Computed values

formula; space group; case; functional; site-averaged isomer shift δ_IS (rel. to Ir metal) [mm/s]
Ir7Sc3P4; No. 12; 193Ir Mössbauer resonance; r2SCAN; -0.27
Ga2CuIr2MnV2; No. 115; 193Ir Mössbauer resonance; r2SCAN; 0.80
Ir9Sc2Sr; No. 166; 193Ir Mössbauer resonance; r2SCAN; 0.92
Ir4VNb3; No. 10; 193Ir Mössbauer resonance; r2SCAN; 1.14
Ir3Rh3Mn2; No. 47; 193Ir Mössbauer resonance; r2SCAN; 0.69
Ir3RhSr2Sb4; No. 115; 193Ir Mössbauer resonance; r2SCAN; -0.27
NiIr3; I4/mmm; 193Ir Mössbauer spectrum; r2SCAN; 0.31
CuIr3La2Sb4; No. 115; 193Ir Mössbauer resonance; r2SCAN; -0.31